First-principles data

When Sr3CaSO3 in Amm2 is calculated with HSE06 hybrid DFT (remark: doubtful: it includes the strain energy of another functional's geometry), the energy of mixing ΔE_mix (reference states: Sr3CaO4 and Sr3CaS4, both in space group Cmmm) is 126.0 meV/atom.
We ran DFT (PBEsol) on SrLaAu2P2 in P-3m1 and found that its minimum optical phonon frequency ω_min at the Γ point (imaginary modes negative) is 62.03 cm⁻¹, its e-ph resistivity at 300 K (I ∥ ab) is 55.77 micro-ohm cm, its phonon-limited electrical resistivity ρ_c at 300 K is 216.8 micro-ohm cm, its e-ph coupling constant is 0.366 and its conduction-electron mean free path at 300 K is 4.556 nm.
When L12 PtPd3 is calculated with HSE06 hybrid DFT (remark: without LO-TO splitting), the highest optical phonon frequency at Γ is 221 cm⁻¹.
We ran DFT (PBEsol) on Al2BP3 in I-4m2 and found that its hole conductivity effective mass (directional harmonic mean) is 0.331 m_e.